Simulation summary

crystal, space group, method, result
Co3SbSe2Te3, "P21, no. 4", r2SCAN, magnetic moment per atom 0.22 μB/atom
V3(PO4)2, R-3m, r²SCAN+U, formation energy per atom -2.43 eV/atom
CaGe, "Cmcm, no. 63", r2SCAN, crystal density 3.81 g/cm3; E_hull (compound itself excluded from the hull) -48 meV per atom; E_coh per atom 3.74 eV/atom; total DOS at the Fermi energy 0.34 per eV per atom
LaLi6Sb3, "R-3m, no. 166", G0W0 from r²SCAN (with r²SCAN's spin-orbit coupling added), "computed direct bandgap Eg,dir (G0W0 with SOC) 1.28 eV; computed G₀W₀+SOC gap difference Eg(direct) − Eg(fundamental) 0.77 eV"